Computed values

Compound & Symmetry & System & Method & Remark & Result \\
\hline
SnGe3 & Pmm2 & (010) surface, 13.7 Å film, hydrogen-capped & DFT (PBEsol) & - & DOS within ~0.2 eV of E$_{F}$ 0.033 states/eV per atom; γ (relative to bulk and molecular H$_{2}$) 0.341 J m⁻² \\
tetragonal Ga$_{2}$NiV & P4/mmm & - & DFT (PBEsol) & - & formation energy per atom -0.32 eV atom⁻¹ \\
monoclinic Be$_{8}$O$_{3}$Se$_{5}$ & Cm & - & MS2 & - & calculated band gap 2.35 eV \\
Cu3Au-type Cu$_{3}$Pd & - & - & rev-vdW-DF2 & - & DOS within ~0.4 eV of E$_{F}$ 0.380 states/eV per atom \\
M-GdO$_{4}$Ta(110) & - & 9.6-Å-thick slab & r2SCAN meta-GGA & - & magnetic moment 1.17 μB/atom \\
ZrTiO4 & P2/c & (010) surface, 15.4 Å film & PBEsol+U & - & electron affinity 4.45 eV \\
monoclinic CY & C2/m & neutral interstitial H (H$_{i}$), supercell of 24 atoms & r2SCAN meta-GGA & - & DOS within ~0.4 eV of E$_{F}$ 0.452 states/eV per atom \\
tetragonal BaCaLa & P4/nmm & neutral vacancy on the La sublattice (V$_{La}$), supercell of 24 atoms & r2SCAN meta-GGA & - & mean outward relaxation of the nearest neighbours around the defect -0.288 Å; displacement d$_{max}$ of the most displaced host atom 0.555 Å \\
orthorhombic HfO$_{8}$SiTi$_{2}$(100) & Cmm2 & 9.6-Å-thick slab & rMS-RPBEl & doubtful: it includes the strain energy of another functional's geometry & surface energy γ 0.71 J m⁻² \\
tetragonal FeRhTi$_{4}$ & P4/mmm & - & DFT (PBEsol) & - & lowest ω$_{opt}$(Γ) (< 0 if imaginary) 108.6 1/cm \\
tetragonal NZr$_{2}$(101) & I4$_{1}$/amd & 8.1-Å-thick slab & BEEF-vdW & - & DOS within ~0.2 eV of E$_{F}$ 1.044 states/eV per atom \\
tetragonal B$_{4}$CO$_{4}$ & I-4 & - & DFT (PBEsol) & - & calculated band gap 5.29 eV \\
zinc blende SeZn & - & Ag-on-Zn substitution (Ag$_{Zn}$), 1/16 substitution & WC & doubtful: it includes the strain energy of another functional's geometry & substitutional energy 1.87 eV \\
rhombohedral AsCsPb(010) & R3m & 6.5-Å-thick slab & DFT (PBEsol) & - & calculated band gap 0.60 eV \\
cubic OSc$_{6}$Sn$_{2}$ & Fm-3m & neutral vacancy on the Sn sublattice (V$_{Sn}$), relative to the pure elements, supercell of 36 atoms & DFT (PBEsol) & - & formation enthalpy 3.85 eV \\
rhombohedral Ba$_{2}$CuIr & R3m & Pt-on-Cu substitution (Pt$_{Cu}$), 1/7 substitution & r2SCAN+SOC & - & DOS within ~0.4 eV of E$_{F}$ 0.652 states/eV per atom \\
hexagonal Ga$_{3}$PdSc$_{2}$(10-10) & P6$_{3}$/mmc & 13.7-Å-thick slab & r2SCAN+SOC & - & DOS within ~0.2 eV of E$_{F}$ 0.741 states/eV per atom \\
monoclinic Cu$_{3}$Pt$_{2}$ & Pm & - & BEEF-vdW & - & DOS within ~0.4 eV of E$_{F}$ 0.544 states/eV per atom \\
SrHfCu4Al2 & P-6m2 & neutral Sr vacancy, 32-atom cell & r2SCAN meta-GGA & - & mean outward relaxation of the nearest neighbours around the defect -0.038 Å; displacement d$_{max}$ of the most displaced host atom 0.150 Å \\
orthorhombic S$_{3}$SeSnZr & Pmn2$_{1}$ & - & PET-OMat-S+D3(BJ) (machine-learned potential) & - & G$_{Hill}$ 19.72 GPa; Young's modulus (Voigt–Reuss–Hill average) 50.20 GPa; ν$_{VRH}$ 0.273 \\
B3Si & Imma & Se substituting for Si (site 1 of 2), 1 in 16 & BLYP & doubtful: it includes the strain energy of another functional's geometry & substitutional energy 0.53 eV \\
tetragonal C$_{2}$Cu$_{3}$GaLa$_{2}$Os$_{4}$ & I4mm & - & HSE06 hybrid DFT & - & formation energy per atom -0.11 eV atom⁻¹ \\
La3Cu3Al & P21/m & neutral La vacancy (15-fold site), 28-atom cell & r2SCAN+rVV10 & - & DOS within ~0.4 eV of E$_{F}$ 0.833 states/eV per atom \\
AgC2N2H4S & P-1 & - & HSE06 hybrid DFT & - & calculated largest gap near E$_{F}$ 4.303 eV; calculated energy gap between occupied and unoccupied states 4.303 eV \\
RbAgF2 & R-3m & (10-10) surface, 4.7 Å film & r2SCAN meta-GGA & doubtful: it includes the strain energy of another functional's geometry & surface energy γ 0.30 J m⁻² \\
Cd5SSe4 & I-4 & - & r2SCAN+D3(BJ)-ATM & - & directionally averaged hole effective mass (harmonic mean) 0.255 m0 \\
orthorhombic Al$_{3}$Au$_{2}$NiSc$_{2}$Zr(010) & Amm2 & 12.5-Å-thick slab & DFT (PBEsol) & - & surface energy γ 1.80 J m⁻² \\
orthorhombic I$_{3}$Tl(001) & Pnma & 9.6-Å-thick slab & HSE12s & - & electron affinity 4.14 eV \\
hexagonal Ge$_{2}$Ni$_{6}$Si(10-10) & P-62m & 5.6-Å-thick slab & DFT-LDA & doubtful: it includes the strain energy of another functional's geometry & surface energy γ 2.21 J m⁻² \\
tetragonal BMgPtRh$_{2}$ & P4/mmm & Ga-on-B substitution (Ga$_{B}$), 1/8 substitution & r2SCAN meta-GGA & - & substitutional energy 1.66 eV \\
orthorhombic In$_{2}$S$_{3}$(100) & Imm2 & 11.8-Å-thick slab & DFT (PBEsol) & - & surface energy γ 0.42 J m⁻² \\
BiFrZn & - & (11-20) thin film, ~9 Å thick, outermost Bi replaced by Sb & r2SCAN meta-GGA & - & IP 3.47 eV \\